crystal	symmetry	theory	result
Ti2Fe4Al3	No. 164	r2SCAN	3d orbital population per Ti atom (occupied states) 2.9; occupied Ti 3d band centre relative to E_F -2.17 eV; 3d orbital population per Fe atom (occupied states) 7.0; occupied Fe 3d band centre relative to E_F -1.76 eV; 3p orbital population per Al atom (occupied states) 2.5; occupied Al 3p band centre relative to E_F -3.55 eV
C7H3AgN2O2S	No. 14	r2SCAN+rVV10	4d orbital population per Ag atom (occupied states) 9.9; centroid of the occupied Ag 4d PDOS (E_VBM = 0) -1.78 eV; 2p orbital population per C atom (occupied states) 2.6; centroid of the occupied C 2p PDOS (E_VBM = 0) -5.50 eV; 2p orbital population per O atom (occupied states) 4.7; centroid of the occupied O 2p PDOS (E_VBM = 0) -3.35 eV
Sr2Ca4As3F2	No. 139	r2SCAN	4s orbital population per As atom (occupied states) 1.8; occupied As 4s band centre relative to E_F -11.41 eV; 4p orbital population per As atom (occupied states) 5.0; occupied As 4p band centre relative to E_F -3.36 eV; 2p orbital population per F atom (occupied states) 5.8; occupied F 2p band centre relative to E_F -9.40 eV
Zr2Ir2Sn	No. 127	r2SCAN	4d orbital population per Zr atom (occupied states) 3.0; occupied Zr 4d band centre relative to E_F -2.89 eV; 5d orbital population per Ir atom (occupied states) 8.0; occupied Ir 5d band centre relative to E_F -2.95 eV; 5s orbital population per Sn atom (occupied states) 1.4; occupied Sn 5s band centre relative to E_F -7.84 eV
W3NiRh4	No. 139	r2SCAN	5d orbital population per W atom (occupied states) 4.8; occupied W 5d band centre relative to E_F -3.24 eV; 3d orbital population per Ni atom (occupied states) 8.8; occupied Ni 3d band centre relative to E_F -1.84 eV; 4d orbital population per Rh atom (occupied states) 8.2; occupied Rh 4d band centre relative to E_F -3.40 eV
RbGeTaSe5	P-1	r2SCAN+rVV10	4p orbital population per Se atom (occupied states) 4.5; centroid of the occupied Se 4p PDOS (E_VBM = 0) -2.19 eV
C14H14O2S2	No. 2	r2SCAN+rVV10	3p orbital population per S atom (occupied states) 4.0; centroid of the occupied S 3p PDOS (E_VBM = 0) -2.79 eV
InGa3Sn3	R-3	r2SCAN	4p orbital population per Ga atom (occupied states) 2.0; occupied Ga 4p band centre relative to E_F -3.79 eV; 5s orbital population per Sn atom (occupied states) 1.6; occupied Sn 5s band centre relative to E_F -6.56 eV; 5p orbital population per Sn atom (occupied states) 2.3; occupied Sn 5p band centre relative to E_F -3.28 eV
Ba3Er2Cu2PtO10	No. 12	r2SCAN+U	5d orbital population per Pt atom (occupied states) 7.7; centroid of the occupied Pt 5d PDOS (E_VBM = 0) -3.69 eV; 2p orbital population per O atom (occupied states) 5.1; centroid of the occupied O 2p PDOS (E_VBM = 0) -2.49 eV
Na2H2Se	No. 15	r2SCAN	1s orbital population per H atom (occupied states) 1.0; centroid of the occupied H 1s PDOS (E_VBM = 0) -6.53 eV; 4p orbital population per Se atom (occupied states) 5.4; centroid of the occupied Se 4p PDOS (E_VBM = 0) -0.53 eV
SrAu4In5	No. 12	r2SCAN	5d orbital population per Au atom (occupied states) 9.6; occupied Au 5d band centre relative to E_F -4.86 eV; 5s orbital population per In atom (occupied states) 1.3; occupied In 5s band centre relative to E_F -5.53 eV; 5p orbital population per In atom (occupied states) 2.2; occupied In 5p band centre relative to E_F -3.19 eV
La2Cr3O12	No. 70	r2SCAN	2p orbital population per O atom (occupied states) 4.6; centroid of the occupied O 2p PDOS (E_VBM = 0) -1.98 eV